DFT results

titanium mononitride [Fm-3m, cubic], close-packed B-type step (triangular microfacet) on the N-terminated (111) surface, unreconstructed, one layer high, from the vicinal (221) surface with terraces 8.6 Å wide, second lowest-energy edge termination in PBEsol at midway chemical potentials, whose least coordinated atom is N with 2 neighbours, with 0.33 more N atoms per period than the crystal and its terraces would have by GGA-PBEsol -> excess broken bonds over the flat terrace per repeat unit of the step edge (bond length ≤ 2.53 Å) 2, step-edge repeat length 2.98 Å, step height h 2.43 Å